Q: What does CCSD(T)//ωB97X-D3(BJ) give for the gas-phase ligand-exchange reaction MoF6 + AlH3 → MoHF5 + AlH2F (remark: not checked against measurements)?
A: The H(products) − H(reactants) at 298 K is -81.4 kJ/mol.

Task: estimate the ωB97M(2)//PBE0-D3(BJ) result for the gas-phase reaction MoCp(CO)2(NO) → MoCp(CO)2 + NO (remark: not checked against measurements; a ground state's spin is unsure).
Answer: 298 K enthalpy of reaction 360.0 kJ/mol